Simulation summary

1. amorphous HfO₂ with 6.7×10¹⁴ OH/cm², reaction O-H* + GaMe3 → O-GaMe2* + CH4 (GaMe3 = trimethylgallium) at a full inhibitor layer of butanethiol (bound by BuSH + OH* → C4H9S* + H2O; 3.3 per nm²), simulation cell cross-section 1.19 nm²: r2SCAN+rVV10 (remark: one patch of a glass that a learned potential made) reacting H-C distance at the transition state 1.40 Å, reacting Ga-O distance at the transition state 2.00 Å, reacting O-H distance at the transition state 1.24 Å, reacting Ga-C distance at the transition state 2.19 Å